First-principles data

ordered CdS0.5Se0.5 [No. 160], neutral native S interstitial, 28-atom cell, from the pure elements
functional: PET-OMAD-S (machine-learned potential)
ΔEf: 1.28 eV

delta′-Ti2N [No. 141]
functional: vdW-DF-cx
average DOS within approximately ±0.2 eV of the Fermi level: 0.450 states/eV per atom

MoC (10-10) [No. 194], 7.6 Å film
functional: GGA-PBE
surface energy σ: 2.17 J/m2

CdAu (11-20) [No. 187], 7.6 Å film
functional: PBE+D3
E_vac − EF: 4.32 eV

GaInSSe [No. 160], 2D sheet, 1 layer
functional: PBE+D3
remark: doubtful
EA: 4.56 eV

CuO [P42/mmc], (101) surface, 10.1 Å film
functional: optB86b-vdW
remark: doubtful: it includes the strain energy of another functional's geometry
surface energy σ: 0.89 J/m2

Ni3Pd2IrSi3 [No. 38]
functional: r2SCAN+rVV10
remark: doubtful: it includes the strain energy of another functional's geometry
E_mix (ref. PdNiSi and IrNiSi, both P-62m): -3.907 meV per atom

MgHgZnS3 [P3m1], (11-20) surface, 4.0 Å film
functional: RPBE+U
calculated band-gap energy: 2.84 eV

AlSc2N3 [I4/mmm], (001) surface, 6.5 Å film
functional: r2SCAN meta-GGA
calculated band-gap energy: 1.17 eV

HfPd2 [I4/mmm], under +2.4% of biaxial strain in the (001) plane
functional: GGA-PBEsol
average DOS within approximately ±0.4 eV of the Fermi level: 0.555 states/eV per atom

SiGe [Pm], neutral Ge-on-Si antisite (site 4 of 4), 32-atom cell
functional: GGA-PBEsol
calculated max. energy gap near EF: 0.242 eV
calculated highest occupied to lowest unoccupied eigenvalue gap: 0.242 eV
expt.: Si0.5Ge0.5 (alloy, amorphous): optical gap 1.45 eV (film, hydrogenated a-Si,Ge:H, about 50 at.% Ge, glow discharge, Tauc plot)

Cd3SeTe2 (100) [No. 119], 4.5 Å film
functional: HSE06@PBE
calculated lowest direct band-gap energy E_dir: 2.506 eV